At the PET-OMAD-S (machine-learned potential) level, Nb2VCN2 (space group P3m1, #156) shows a formation enthalpy of -1.0 eV atom⁻¹.

According to PBE+U, CsMn3As5O19 (space group Cm) has a formation enthalpy of -1.7 eV atom⁻¹.

In the lab, HgCu2SiTe4 (I-42m) shows a = 6.092, c = 11.831 Å (tetragonal) and a density of 6.5416 g/cm³ (tetragonal, calculated from X-ray cell). At the r2SCAN level, stannite-type HgCu2SiTe4 shows a cell parameter a of 6.152 Å, a lattice constant c of 11.84 Å, a D_calc of 6.418 g/cm^3, an average nearest-neighbor distance ⟨d_NN⟩ of 2.596 Å, a smallest first-neighbour distance of copper of 2.572 Å and a longest Cu bond length in the first coordination shell of 2.572 Å.

At the PBE level, TaAl2 (space group Fm-3m) (on the lattice of MoAl2) shows an average nearest-neighbor distance ⟨d_NN⟩ of 2.636 Å and a mean distance between the tantalum site and the 8 closest atoms of 2.636 Å.

According to PBEsol, Sn2Cu3Co3 (space group Pmm2, #25) (-2.25% uniaxial strain along [010]) has a cell parameter a of 4.269 Å, a lattice parameter b of 5.215 Å, a lattice constant c of 4.610 Å, a D_calc of 9.786 g/cm^3, an average nearest-neighbor distance ⟨d_NN⟩ of 2.551 Å and a smallest first-neighbour distance of cobalt of 2.522 Å.

According to PBE, Sr2TiTaO6 (space group P4/mmm) (-3% uniaxial strain along [100]) has a lattice constant c of 8.091 Å, a D_calc of 6.535 g/cm^3, an average nearest-neighbor distance ⟨d_NN⟩ of 2.123 Å, a smallest first-neighbour distance of strontium of 2.691 Å, a longest Sr bond length in the first coordination shell of 2.975 Å and a mean transverse strain ε_trans of 0.663 %.

At the BLYP level, Bi4Ga4CdPd (space group C222, #21) (at 4.5 GPa) shows a N(E) within ~0.2 eV of E_F of 0.478 states/eV per atom.

According to mBJ, PbSi4C5 (space group R3m, #160) (+1.2% biaxial strain in the (0001) plane) has a calculated VBM–CBM gap of 0.8 eV.